r2SCAN+U predicts that Li5V3O8 (P212121) has a formation energy from the elements of -2.5 eV/atom.
r²SCAN gives Cr2Pu2S5 (P21/m) a formation energy from the elements of -1.5 eV/atom.